Calculated properties

crystal & symmetry & method & remark & result \\
\hline
Al2In4N5As & Cm & MACE-MPA-0 (machine-learned potential) & - & volume 16 Å³/atom \\
Y₅Bi₄Te & I4/m & PBEsol & without LO-TO splitting & highest zone-center phonon 158 cm-1 \\